First-principles data

Crystal & Space group & Functional & Result \\
\hline
TlCrS2 & R3m, no. 160 & r2SCAN+rVV10, averaged at 300 K & average hole effective mass 0.59 mₑ \\
CsSbO2 & C2/c & r2SCAN, averaged at 300 K & average hole effective mass 3.42 mₑ \\
LiSbS2 & Cc & a calculation of effective masses (r2SCAN on HSE06's structure, without spin-orbit coupling) & average hole effective mass 0.32 mₑ; electron DOS mass 1.47 mₑ; smallest principal value of the conduction-band effective mass tensor 0.12 mₑ; electron effective mass in the heaviest direction 3.92 mₑ; splitting between the lowest and next conduction bands at the conduction band minimum 1.74 eV; density of states effective mass of holes mdh 0.74 mₑ \\
iron mononitride (FeN) & F-43m, no. 216 & r2SCAN, averaged at 300 K & average hole effective mass 0.68 mₑ \\
SrSn2Se3 & P-3m1, no. 164 & r2SCAN+rVV10, averaged at 300 K & average hole effective mass 0.24 mₑ \\
ZnBe3Te4 & P-43m, no. 215 & r2SCAN, averaged at 300 K & average hole effective mass 0.473 mₑ \\
K2NiF4-type barium orthostannate & - & r2SCAN, averaged at 300 K & average hole effective mass 2.21 mₑ \\
disulfur dibromide (S2Br2) & Aea2, no. 41 & r2SCAN+rVV10, averaged at 300 K & average hole effective mass 1.35 mₑ \\
Pb4Al2O7 & P-3m1, no. 164 & a calculation of effective masses (r2SCAN on HSE06's structure, without spin-orbit coupling) & average hole effective mass 1.16 mₑ; electron DOS mass 0.77 mₑ; smallest principal value of the conduction-band effective mass tensor 0.47 mₑ; electron effective mass in the heaviest direction 0.53 mₑ; splitting between the lowest and next conduction bands at the conduction band minimum 1.75 eV; density of states effective mass of holes mdh 2.28 mₑ \\
Mn3As2 & P2_1/m, no. 11 & r2SCAN+rVV10, averaged at 300 K & average hole effective mass 0.68 mₑ \\
Li5AsSe4Br2 & Amm2 & a calculation of effective masses (r2SCAN on HSE06's structure, without spin-orbit coupling) & average hole effective mass 1.74 mₑ; electron DOS mass 1.23 mₑ; smallest principal value of the conduction-band effective mass tensor 0.74 mₑ; electron effective mass in the heaviest direction 3.37 mₑ; splitting between the lowest and next conduction bands at the conduction band minimum 1.97 eV; density of states effective mass of holes mdh 2.67 mₑ \\
niobium trisulfide-I & P-1, no. 2 & r2SCAN+D4, averaged at 300 K & average hole effective mass 2.21 mₑ \\
NaLiPdS2 & Imm2 & r2SCAN, averaged at 300 K & average hole effective mass 1.22 mₑ \\
Na2AuSb & Cmcm, no. 63 & r2SCAN+rVV10, averaged at 300 K & average hole effective mass 0.34 mₑ \\
trigonal GST124 & - & r2SCAN+D4, averaged at 300 K & average hole effective mass 0.13 mₑ \\
CdGa2I8 & P-3, no. 147 & r2SCAN, averaged at 300 K & average hole effective mass 4.44 mₑ \\